First-principles data

A vacancy of Zn in InGaZnO4 (P2/m) (Ga and Zn ordered in rows, charge +1, spin 1/2, about C1 symmetry, nucleus: In with 6 O at 2.09 to 2.37 Å, 2.37 Å from the atom with the most spin) was studied in r2SCAN on HSE06 geometries (remark: the state is in doubt), where its quadrupole coupling eQVzz/h of ¹¹⁵In equals 194 MHz and its net spin on the atom (in its Voronoi cell) equals 0.006 electrons.

Within PBEsol on HSE06 geometries, S replacing O in bixbyite In2O3 (charge +3, spin 1/2, about C1 symmetry, nucleus: In with 6 O at 2.11 to 2.22 Å, 4.84 Å from the atom with the most spin) (remark: this charge is never the stable one) is found to have a quadrupole coupling eQVzz/h of ¹¹⁵In of -101 MHz and a net spin on the atom (in its Voronoi cell) of 0.003 electrons.